HSE06 predicts that α-Cs2CdI4 (P21/m) has a theoretical E_gap of 3.77 eV.

PBE predicts that Be2RuReSi2 (P4mm) has a formation energy of -0.38 eV per atom.